Relaxed structures from a DFT study of S on Ge's site in Ge (Fd-3m); at the measured lattice

They can include metastable forms, forms that only their symmetry keeps from distorting, and reference structures, such as a clean host or a free molecule. Many lattices were held, and may come from another functional. Learned potentials proposed many of the starting structures, and made any amorphous part.

A supercell with the defect (63 Ge and 1 S atoms), relaxed in r2SCAN:
64
Lattice="-11.3141 0.0001 0 -0.0001 11.3155 0 0 0 -11.3156" pbc="T T T"
Ge -4.96 0.736 -10.621
Ge -7.759 3.556 -10.627
Ge -2.106 3.56 -10.625
Ge -10.578 6.355 -10.621
Ge -4.918 6.397 -10.622
Ge -7.755 9.21 -10.625
Ge -2.101 9.214 -10.628
Ge -10.583 0.732 -10.513
Ge -6.364 2.145 -9.2
Ge -0.709 2.158 -9.185
Ge -9.169 4.951 -9.2
Ge -3.515 4.976 -9.214
Ge -6.338 7.8 -9.214
Ge -0.645 7.81 -9.226
Ge -9.156 10.607 -9.185
Ge -3.505 10.671 -9.226
Ge -7.774 0.727 -7.777
Ge -2.111 0.736 -7.77
Ge -10.588 3.54 -7.777
Ge -4.933 3.555 -7.797
Ge -7.759 6.382 -7.797
Ge -2.107 6.396 -7.811
Ge -10.578 9.204 -7.77
Ge -4.919 9.209 -7.811
Ge -9.182 2.132 -6.364
Ge -3.53 2.146 -6.365
Ge -6.347 4.968 -6.383
Ge -0.674 4.987 -6.401
Ge -9.169 7.785 -6.365
Ge -3.515 7.8 -6.391
Ge -6.328 10.642 -6.401
Ge -0.686 10.629 -6.379
Ge -4.953 0.727 -4.954
Ge -7.765 3.55 -4.965
Ge -2.104 3.556 -4.97
Ge -10.587 6.362 -4.954
Ge -4.933 6.382 -4.971
Ge -7.759 9.212 -4.97
Ge -2.105 9.21 -4.975
Ge -10.6 0.714 -4.946
Ge -3.531 4.951 -3.559
Ge -6.363 7.784 -3.559
Ge -0.708 7.771 -3.572
Ge -3.544 10.607 -3.572
Ge -6.365 2.133 -3.546
Ge -0.711 2.122 -3.537
Ge -9.182 4.949 -3.546
Ge -9.193 10.605 -3.537
Ge -2.11 6.356 -2.151
Ge -4.959 9.205 -2.151
Ge -7.785 0.714 -2.13
Ge -2.218 0.733 -2.147
Ge -10.6 3.53 -2.13
Ge -4.954 3.541 -2.141
Ge -7.774 6.361 -2.141
Ge -10.582 9.097 -2.147
Ge -3.504 7.811 -0.768
Ge -9.192 2.122 -0.704
Ge -3.545 2.159 -0.706
Ge -6.328 4.987 -0.74
Ge -0.686 4.963 -0.729
Ge -9.156 7.771 -0.706
Ge -6.351 10.629 -0.729
S -0.673 10.643 -0.741

A supercell with the defect (63 Ge and 1 S atoms), relaxed in PBEsol:
64
Lattice="-11.3141 0.0001 0 -0.0001 11.3155 0 0 0 -11.3156" pbc="T T T"
Ge -4.948 0.724 -10.619
Ge -10.561 0.754 -10.592
Ge -7.767 3.548 -10.619
Ge -2.111 3.561 -10.619
Ge -10.591 6.367 -10.619
Ge -4.934 6.381 -10.619
Ge -7.753 9.204 -10.619
Ge -2.137 9.179 -10.593
Ge -6.356 2.138 -9.205
Ge -0.713 2.139 -9.204
Ge -9.177 4.959 -9.205
Ge -3.525 4.97 -9.204
Ge -6.345 7.79 -9.204
Ge -0.674 7.789 -9.204
Ge -9.175 10.603 -9.204
Ge -3.526 10.642 -9.204
Ge -7.767 0.724 -7.795
Ge -2.111 0.724 -7.782
Ge -10.59 3.548 -7.795
Ge -4.937 3.549 -7.793
Ge -7.765 6.378 -7.793
Ge -2.111 6.381 -7.796
Ge -10.591 9.205 -7.782
Ge -4.934 9.204 -7.796
Ge -9.177 2.138 -6.385
Ge -3.525 2.138 -6.373
Ge -6.351 4.963 -6.378
Ge -0.694 4.964 -6.379
Ge -9.177 7.79 -6.373
Ge -3.526 7.79 -6.384
Ge -6.351 10.622 -6.379
Ge -0.694 10.621 -6.379
Ge -10.591 0.723 -4.977
Ge -4.934 0.724 -4.962
Ge -7.766 3.549 -4.963
Ge -2.111 3.548 -4.962
Ge -10.59 6.381 -4.962
Ge -4.937 6.378 -4.964
Ge -7.767 9.204 -4.962
Ge -2.111 9.204 -4.976
Ge -6.345 2.138 -3.552
Ge -0.673 2.14 -3.555
Ge -9.177 4.97 -3.552
Ge -3.525 4.958 -3.552
Ge -6.356 7.79 -3.552
Ge -0.713 7.789 -3.554
Ge -9.175 10.643 -3.555
Ge -3.526 10.603 -3.554
Ge -2.138 0.753 -2.168
Ge -10.561 9.177 -2.168
Ge -7.753 0.723 -2.138
Ge -4.934 3.548 -2.139
Ge -10.591 3.562 -2.138
Ge -7.767 6.381 -2.138
Ge -2.111 6.367 -2.138
Ge -4.948 9.205 -2.138
Ge -9.175 2.14 -0.742
Ge -3.526 2.139 -0.702
Ge -6.351 4.964 -0.721
Ge -0.694 4.964 -0.72
Ge -9.175 7.789 -0.702
Ge -3.526 7.789 -0.741
Ge -6.351 10.621 -0.72
S -0.692 10.624 -0.723

A supercell with the defect (63 Ge and 1 S atoms), relaxed in RPBE:
64
Lattice="-11.3141 0.0001 0 -0.0001 11.3155 0 0 0 -11.3156" pbc="T T T"
Ge -1.881 9.434 -10.849
Ge -4.939 0.652 -10.55
Ge -10.524 0.79 -10.584
Ge -7.731 3.584 -10.607
Ge -2.122 3.558 -10.608
Ge -10.663 6.376 -10.55
Ge -4.934 6.381 -10.597
Ge -7.756 9.193 -10.608
Ge -0.833 7.845 -9.259
Ge -3.47 10.482 -9.26
Ge -6.367 2.114 -9.201
Ge -0.773 2.094 -9.188
Ge -9.2 4.948 -9.201
Ge -3.553 4.942 -9.177
Ge -6.373 7.763 -9.177
Ge -9.221 10.542 -9.188
Ge -7.8 0.706 -7.799
Ge -2.18 0.652 -7.791
Ge -10.608 3.514 -7.799
Ge -4.96 3.514 -7.769
Ge -7.801 6.355 -7.769
Ge -2.133 6.38 -7.795
Ge -10.663 9.136 -7.791
Ge -4.934 9.182 -7.795
Ge -9.194 2.12 -6.369
Ge -3.529 2.114 -6.362
Ge -6.363 4.952 -6.366
Ge -0.696 4.984 -6.399
Ge -9.2 7.786 -6.362
Ge -3.553 7.763 -6.356
Ge -6.33 10.619 -6.399
Ge -0.703 10.612 -6.381
Ge -10.608 0.706 -4.96
Ge -7.776 3.539 -4.953
Ge -2.123 3.584 -4.998
Ge -7.731 9.192 -4.998
Ge -2.122 9.193 -4.973
Ge -4.931 0.706 -4.929
Ge -10.608 6.384 -4.929
Ge -4.96 6.355 -4.928
Ge -0.698 2.185 -3.6
Ge -9.13 10.617 -3.6
Ge -6.361 2.12 -3.535
Ge -3.529 4.948 -3.529
Ge -9.194 4.954 -3.535
Ge -6.367 7.786 -3.529
Ge -0.773 7.773 -3.509
Ge -3.542 10.542 -3.509
Ge -2.146 0.79 -2.205
Ge -10.524 9.169 -2.205
Ge -7.769 0.706 -2.121
Ge -10.608 3.545 -2.121
Ge -4.931 3.514 -2.121
Ge -7.8 6.384 -2.121
Ge -2.18 6.376 -2.066
Ge -4.939 9.136 -2.066
S -0.096 11.22 -1.318
Ge -9.129 2.185 -0.716
Ge -6.33 4.984 -0.719
Ge -0.703 4.966 -0.711
Ge -6.349 10.612 -0.711
Ge -3.542 2.094 -0.642
Ge -9.221 7.773 -0.641
Ge -3.47 7.845 -0.581
